crystal	space group	case	method	remark	surface energy [J/m^2]
AgCa$_2$ClO$_2$(10$\bar{1}$4)	R$\bar{3}$m	-	DFT-r2SCAN	-	0.65
Nb$_3$S$_4$Se$_2$(210)	P4$_2$/n	-	DFT-PBEsol	perhaps lowered by a distortion	0.57
ReAu11Bi6Sb12Te6	P-3	(10-12) surface	DFT-r2SCAN	-	0.45
Cd$_2$Hf$_4$HgN$_2$Tl(001)	C2/m	-	DFT (LDA)	-	0.91
Hf$_8$N(11$\bar{2}$)	P2/m	-	DFT-r2SCAN	-	2.00
N$_2$TiZn(201)	P2$_1$	-	r²SCAN+rVV10	-	2.01
AsBrS$_2$Zn$_4$(101)	I$\bar{4}$	-	DFT-r2SCAN	-	0.52
Co$_4$Cr$_2$O$_{16}$Sc$_3$V$_3$(010)	P2$_1$	-	DFT-r2SCAN	-	1.32
Hf3Ti3C2N3	P1	(1-11) surface	DFT-r2SCAN	-	1.87
rhombohedral Hf7N14NaSc6	No. 148	(3-1-24) slab	DFT-r2SCAN	-	1.48
NiPdCuIn	Pmmm	(011) surface, no spin	DFT-r2SCAN	-	1.50
NbRe$_2$W(110)	Fm$\bar{3}$m	-	DFT-r2SCAN	-	2.96
O$_{11}$V$_2$W$_2$(20$\bar{1}$)	C2/m	-	r²SCAN+U+rVV10	-	0.64
half-Heusler CuMgSb(110)	-	-	DFT-r2SCAN	-	0.83
Ca$_4$Ge$_{10}$La$_5$(010)	Cmmm	-	DFT-r2SCAN	-	0.55
Pd$_4$Y$_3$(11$\bar{2}$0)	R$\bar{3}$	-	DFT-r2SCAN	-	1.29
Li$_4$O$_6$TeZn(103)	Fdd2	-	DFT-r2SCAN	-	1.01
C$_3$FTi$_4$(0001)	P6$_3$/mmc	-	DFT-r2SCAN	-	0.00
Ac$_2$Hf$_2$O$_7$(111)	Fd$\bar{3}$m	-	DFT-r2SCAN	may be polar	1.47
SF6	P-3m1	(21-31) surface	r²SCAN+rVV10	-	0.12
Co$_5$Na$_2$O$_{10}$(100)	C2/m	-	r²SCAN+U+rVV10	-	1.06
O$_6$SrTa$_2$(100)	Fm$\bar{3}$m	-	DFT-r2SCAN	-	1.19
PtRh$_2$Ta(212)	P4/mmm	-	DFT-r2SCAN	-	2.68
Bi$_2$Ga$_4$O$_9$(201)	Pbam	-	DFT-r2SCAN	-	1.03
IrNiSi$_2$(101)	Pmn2$_1$	NSP calculation	r²SCAN+rVV10	-	2.08
Y3InS	Pnma	(001) surface	r²SCAN+rVV10	-	1.27
O$_6$Pd$_3$Sr(001)	Cmmm	-	DFT-r2SCAN	-	1.09
NaBiS2	R-3m	(10-17) surface	DFT-r2SCAN	-	0.38
MnO$_8$Sn$_3$(110)	Cmmm	-	r²SCAN+rVV10	-	1.61
Y4In2Se7	P21/m	(001) surface	DFT-r2SCAN	-	0.03
π-BO$_3$Sm(010)	C2/c	-	DFT-r2SCAN	-	0.87
N$_2$ScTi$_3$(0001)	P6$_3$/mmc	-	DFT-r2SCAN	-	2.29